Computed values

| Formula | Symmetry | Case | Method | Result |
|---|---|---|---|---|
| HgZnSiSe4 | I-4 | - | PET-OMAD-S (machine-learned potential) | VRH shear modulus G 20.22 GPa; Hill-averaged Young's modulus 51.83 GPa; elastic modulus C$_{11}$ 64.61 GPa; elastic modulus C$_{12}$ 43.37 GPa; elastic modulus C$_{13}$ 25.46 GPa; elastic modulus C$_{33}$ 48.89 GPa |
| CuNiInSb | P2$_{1}$ | 2/2 SL | SevenNet-0 (machine-learned potential) | VRH shear modulus G 15.28 GPa; Hill-averaged Young's modulus 43.34 GPa |
| SnGeS$_{2}$Se$_{2}$ | P3m1 | 1/1 SL | r²SCAN+D3(BJ) | VRH shear modulus G 21.51 GPa; Hill-averaged Young's modulus 53.82 GPa; elastic modulus C$_{11}$ 128.1 GPa; elastic modulus C$_{12}$ 40.48 GPa; elastic modulus C$_{13}$ 11.34 GPa; elastic modulus C$_{33}$ 30.09 GPa |
| Fe2Co2PdPtNi2 | Pmmm | 1 + 1 superlattice | PET-OMat-S (machine-learned potential) | VRH shear modulus G 89.29 GPa; Hill-averaged Young's modulus 230.0 GPa |
| ZrAlFe$_{4}$ | Pmma | 2/2 SL | EAM (force field) | VRH shear modulus G 80.91 GPa; Hill-averaged Young's modulus 210.0 GPa; Poisson's ratio (Voigt–Reuss–Hill average) 0.298; polycrystalline P-wave velocity 6.369 km s⁻¹; aggregate shear-wave velocity V$_{S}$ 3.418 km s⁻¹; elastic-constant Debye temperature T$_{D}$ 475.5 K |
| Cd$_{3}$ZnS$_{2}$TeSe | Pm | 1/1 SL | Stillinger-Weber (force field) | VRH shear modulus G 31.78 GPa; Hill-averaged Young's modulus 81.16 GPa; maximum zone-centre vibrational frequency of the computational cell 403.6 cm-1; Poisson's ratio (Voigt–Reuss–Hill average) 0.277; polycrystalline P-wave velocity 4.399 km s⁻¹; aggregate shear-wave velocity V$_{S}$ 2.443 km s⁻¹ |
| Sr$_{6}$SnGeO$_{2}$ | Pmma | 2/2 SL | MACE-MPA-0+D3(BJ) (machine-learned potential) | VRH shear modulus G 40.52 GPa; Hill-averaged Young's modulus 96.01 GPa; Poisson's ratio (Voigt–Reuss–Hill average) 0.185; polycrystalline P-wave velocity 4.650 km s⁻¹; aggregate shear-wave velocity V$_{S}$ 2.892 km s⁻¹; elastic-constant Debye temperature T$_{D}$ 321.7 K |
| TiSnO$_{4}$ | Cmmm | 1/1 SL | LDA | VRH shear modulus G 103.3 GPa; Hill-averaged Young's modulus 268.3 GPa; Poisson's ratio (Voigt–Reuss–Hill average) 0.298; polycrystalline P-wave velocity 7.835 km s⁻¹; aggregate shear-wave velocity V$_{S}$ 4.204 km s⁻¹; elastic-constant Debye temperature T$_{D}$ 630.1 K |
| Ta$_{4}$MoWCo$_{2}$ | P4/mmm | 1/1 SL | PET-OMat-S (machine-learned potential) | VRH shear modulus G 87.37 GPa; Hill-averaged Young's modulus 229.2 GPa |
| BeBrCl | Pccm | 2 + 2 superlattice | PBE+D3(BJ) | VRH shear modulus G 6.91 GPa; Hill-averaged Young's modulus 17.05 GPa; Poisson's ratio (Voigt–Reuss–Hill average) 0.234 |
| ZnCdHg$_{2}$S$_{4}$ | Pm | 1/1 SL | Stillinger-Weber (force field) | VRH shear modulus G 26.58 GPa; Hill-averaged Young's modulus 70.41 GPa; maximum zone-centre vibrational frequency of the computational cell 423.3 cm-1 |
| CoNiAg2Cu4 | P4/nmm | 2 + 2 superlattice | EAM (force field) | VRH shear modulus G 24.08 GPa; Hill-averaged Young's modulus 67.63 GPa |